Simulation summary

[r²SCAN+rVV10] Si0.5Ge0.5(100), with OH on each dimer's Si and H on its Ge, on alternate sides of the row, reaction Ge-H* + MoOCl4 → Ge-Cl* + MoHOCl3, 1.22 nm² cell (remark: one random arrangement of the alloy): Ge–Cl separation at the saddle point for the bond that forms = 2.56 angstrom, Mo–H separation at the saddle point for the bond that forms = 1.86 angstrom, d_TS(Ge–H) of the bond cleaved in the reaction = 1.70 angstrom, lower bound on the imaginary frequency of the transition state = 46 cm^-1